Simulation summary

Calculations on gaseous InMeF2 (name: difluoro(methyl)indium) with G0W0@ωB97X-D3(BJ)//ωB97X-D3(BJ) (remark: not checked against measurements) yield an ionisation energy of occupied level 8, counted from the highest, degenerate levels grouped of 25.8 eV, an ionisation energy of occupied level 9, counted from the highest, degenerate levels grouped of 25.9 eV and an ionisation energy of occupied level 10, counted from the highest, degenerate levels grouped of 34.6 eV.
With G0W0@ωB97X-D3(BJ)//ωB97X-D3(BJ), we obtain for gaseous GaCpMe2 (name: (cyclopentadienyl)dimethylgallium) (remark: not checked against measurements) an ionisation energy of occupied level 8, counted from the highest, degenerate levels grouped of 14.5 eV, an ionisation energy of occupied level 9, counted from the highest, degenerate levels grouped of 17.2 eV, an ionisation energy of occupied level 10, counted from the highest, degenerate levels grouped of 17.8 eV, an ionisation energy of occupied level 11, counted from the highest, degenerate levels grouped of 21.7 eV, an ionisation energy of occupied level 12, counted from the highest, degenerate levels grouped of 22.2 eV and an ionisation energy of occupied level 13, counted from the highest, degenerate levels grouped of 25.4 eV.
With G0W0@ωB97X-D3(BJ)//ωB97X-D3(BJ), we obtain for gaseous Sn(allyl)Me3 (name: (allyl)trimethyltin) (remark: not checked against measurements) an ionisation energy of occupied level 8, counted from the highest, degenerate levels grouped of 14.5 eV, an ionisation energy of occupied level 9, counted from the highest, degenerate levels grouped of 15.1 eV, an ionisation energy of occupied level 10, counted from the highest, degenerate levels grouped of 15.8 eV, an ionisation energy of occupied level 11, counted from the highest, degenerate levels grouped of 18.3 eV, an ionisation energy of occupied level 12, counted from the highest, degenerate levels grouped of 21.6 eV and an ionisation energy of occupied level 13, counted from the highest, degenerate levels grouped of 21.8 eV.
Calculations on gaseous In(CF3) (name: (trifluoromethyl)indium) with G0W0@ωB97X-D3(BJ)//ωB97X-D3(BJ) (remark: not checked against measurements) yield an ionisation energy of occupied level 8, counted from the highest, degenerate levels grouped of 22.1 eV, an ionisation energy of occupied level 9, counted from the highest, degenerate levels grouped of 25.3 eV, an ionisation energy of occupied level 10, counted from the highest, degenerate levels grouped of 36.8 eV and an ionisation energy of occupied level 11, counted from the highest, degenerate levels grouped of 39.2 eV.
Calculations on gaseous Zn(SH)2 (name: bis(sulfanyl)zinc) with G0W0@ωB97X-D3(BJ)//ωB97X-D3(BJ) (remark: not checked against measurements) yield an ionisation energy of occupied level 8, counted from the highest, degenerate levels grouped of 22.6 eV.
With G0W0@ωB97X-D3(BJ)//ωB97X-D3(BJ), we obtain for gaseous AlCl3(C2H4) (name: trichloro(ethylene)aluminium) (remark: not checked against measurements) an ionisation energy of occupied level 8, counted from the highest, degenerate levels grouped of 16.5 eV, an ionisation energy of occupied level 9, counted from the highest, degenerate levels grouped of 18.0 eV, an ionisation energy of occupied level 10, counted from the highest, degenerate levels grouped of 21.2 eV, an ionisation energy of occupied level 11, counted from the highest, degenerate levels grouped of 24.7 eV, an ionisation energy of occupied level 12, counted from the highest, degenerate levels grouped of 25.2 eV and an ionisation energy of occupied level 13, counted from the highest, degenerate levels grouped of 26.4 eV.
Calculations on gaseous AlMeCl2 (name: dichloro(methyl)aluminium) with G0W0@ωB97X-D3(BJ)//ωB97X-D3(BJ) (remark: not checked against measurements) yield an ionisation energy of occupied level 8, counted from the highest, degenerate levels grouped of 15.2 eV, an ionisation energy of occupied level 9, counted from the highest, degenerate levels grouped of 22.7 eV and an ionisation energy of occupied level 10, counted from the highest, degenerate levels grouped of 25.1 eV.
Calculations on gaseous AlH3(C2H4) (name: (ethylene)trihydridoaluminium) with G0W0@ωB97X-D3(BJ)//ωB97X-D3(BJ) (remark: not checked against measurements) yield an ionisation energy of occupied level 8, counted from the highest, degenerate levels grouped of 25.9 eV.
With G0W0@ωB97X-D3(BJ)//ωB97X-D3(BJ), we obtain for gaseous GeCl(OMe) (name: chloro(methoxo)germanium) (remark: not checked against measurements) an ionisation energy of occupied level 8, counted from the highest, degenerate levels grouped of 22.6 eV, an ionisation energy of occupied level 9, counted from the highest, degenerate levels grouped of 24.5 eV and an ionisation energy of occupied level 10, counted from the highest, degenerate levels grouped of 31.0 eV.